First-principles data

## C-type scandia, Hᵢ center, charge +1
r2SCAN results
Bader charge on a single Sc atom at 3.4 Å from the defect centre: 2.07 e
Bader charge on a single O atom at 3.8 Å from the defect centre: -1.37 e
Bader charge on a single Sc atom at 3.9 Å from the defect centre: 2.07 e
Bader charge on a single O atom at 4.4 Å from the defect centre: -1.37 e
Bader charge on a single O atom at 5.4 Å from the defect centre: -1.37 e